Calculated properties

We ran DFT (r2SCAN) on Cu-doped Σ11 (113)[1-10] symmetric tilt grain boundary in fcc Rh (ground-state solute position, one solute per 0.84 nm² of boundary) and found that its shortest Cu-Rh distance from the solute is 2.51 Å, its Bader charge of the Cu solute is 0.23 e and its Voronoi volume of the Cu solute is 13.9 Å³.